First-principles data

Pb4SSe2Te (space group C2/m), -1.5% biaxial strain in the (001) plane by DFT-r2SCAN => volume 29.5 Å³/atom